First-principles data

4H-SiC, complex formed by N in an interstitial position and N in an interstitial position, 4H polytype, charge +1, spin 1/2, about C1 symmetry, nucleus: C with 4 Si at 1.79 to 1.90 Å, 2.81 Å from the atom with the most spin
functional: r2SCAN on HSE06 geometries
remark: this charge is never the stable one; in a test radical the isotropic part was over 25% off the all-electron value
isotropic ¹³C hyperfine coupling constant: 20.1 MHz
b(¹³C) (where A∥ = a + 2b): 3.88 MHz